{"formula": "H-adsorbed Si(111) (θ = 10.4 H/nm², clean starting surface: 2×2 with adatoms and rest atoms)", "case": "cell area 1.53 nm²", "xc": "r2SCAN+rVV10", "remark": "a rebuilt layer, which a real surface needn't reach; from a provisional projection", "⟨ICOHP⟩ of H–Si bonds, added H bound to 1 Si [eV]": -6.00, "mean BO(H–Si) by ICOBI, added H bonded to 1 Si": 0.95}